[PBEsol] ZnO (F-43m), at 9 GPa: electron effective mass = 0.13 m_e [measured: ZnO (P63mc) at ambient pressure: electron mass 0.24 m_e (298 K)]